{"compound": "two-step thermal ALD of Ir on the Ir(111) substrate (A: Ir(Me-amd)(CO)₂, B: H₂)", "system": "doses: 10 Pa for 2 s then 100 Pa for 10 s, with 5 s purges, Me-amd: N,N'-dimethylacetamidinate", "method": "a mean-field microkinetic model on r²SCAN+rVV10//rev-vdW-DF2 (worse than guessing on published processes)", "remark": "this model missed its lab check; the model has no sink for the precursor's carbon, so any that stays limits growth; unlimited, CVD-like growth from an endless supply of gas, with solid C favoured", "net Ir gain per ALD cycle at a substrate temperature of 400 °C [atoms/nm²]": 33}
{"compound": "thermal IrSi ALD on IrSi(011) (Si termination, b < a < c) with IrCl(CO)₃ precursor followed by SiH₄ co-reactant", "system": "doses: 10 Pa for 2 s then 100 Pa for 10 s, with 5 s purges", "method": "a mean-field microkinetic model on rev-vdW-DF2 (worse than guessing on published processes)", "remark": "this model missed its lab check; growth from the precursor alone may be false; the model has no sink for the precursor's carbon, so any that stays limits growth; some by-products' volatility is assumed; self-limited growth, off the film's composition", "net Ir gain per ALD cycle at a substrate temperature of 300 °C [atoms/nm²]": 7.6, "net Si gain per ALD cycle at a substrate temperature of 300 °C [atoms/nm²]": 13}